First-principles data

C₄H₁₂F₄O₂Se₂Sn₂ (P1̄, No. 2) (+1.2% uniaxial strain along [100]) was studied in rVV10, where its volume per atom equals 12.0 Å³/atom. MoW₃Se₇Te (P3m1, No. 156) was studied in r2SCAN+D3(BJ), where its G_VRH equals 37.74 GPa, its Hill Young's modulus E_H equals 91.00 GPa, its C11 equals 191.6 GPa, its C12 equals 40.66 GPa and its C13 equals 11.09 GPa. Within HSE06, YGe3 (Cmcm) is found to have a D(E) averaged from about 0.2 eV below to about 0.2 eV above E_F of 0.296 states/eV per atom. Within HSE06, SrInVF₆ (P312, No. 149) (on the lattice of CaInVF6) is found to have a net spin moment of 0.22 μ_B/atom.